Calculated properties

Calculations on monoclinic GaAlN$_{2}$ (Cm) (-2% biaxial strain in the (001) plane) with PBE yield a calculated direct band gap of 2.894 eV.